Simulation summary

| Crystal | Case | Method | Remark | C 1s BE (vs. E_vac of the adsorbate-free surface, one-point calibration to experiment) [eV] |
|---|---|---|---|---|
| α-cristobalite SiO₂ (101) with a trimethylsiloxy grafting density of 2.4 nm⁻² and a surface OH density of 2.4 nm⁻² | C atom (in C2H2; bonded to H and C, and to C of the surface) of reacted C2H2 (turned into C3H5 (with CH3 from the slab, on Si)), coverage 0.61 × 10¹⁴ cm⁻² | PBEsol ΔSCF on r²SCAN+rVV10 geometries | its lab check passed, but had no case like this; one of several forms of this termination; other products may be lower | 289.28 |